First-principles data

transition-state theory on r²SCAN+rVV10 gives HfCl4 adsorbed on (101) face of α-cristobalite (SiO$_2$) bearing 4.9 single silanol groups per square nanometer (A = 1.63 nm², P = 10 Pa) (remark: not checked against measurements) a log10 of the equilibrium site occupancy (fraction of sites) by the intact molecule at 250 °C, neglecting reactions of -3.2.
DD-RSH-CAM gives Ir incorporated on the Si sublattice ($\mathrm{Ir_{Si}}$) in beta-silicon nitride a 300 K emission peak width (FWHM) for capture of a CBM electron by the 0 charge state of 0.69 eV.
optB88-vdW//rev-vdW-DF2 predicts that splitting of CCHCCO* into co-products CCHC* and CO* on the (10$\bar{1}$1) face of ruthenium (remark: the same calculation in rev-vdW-DF2 missed its lab check) has an activation barrier relative to the adsorbed reactant of 0.39 eV.
r²SCAN+rVV10 gives H2 adsorbed on TiO$_2$ (amorphous, 4.1 OH/nm²) with the adsorbate from Ru(dmbd)(CO)$_3$ → Ru(dmbd)(CO)$_2$* + CO (1.46 nm² periodic slab model) (remark: one patch of a glass that a learned potential made) a d(H_ads–Ti_surf), shortest of 2.68 Å and a Q$_{Bader}$(adsorbate) of 0.01 e.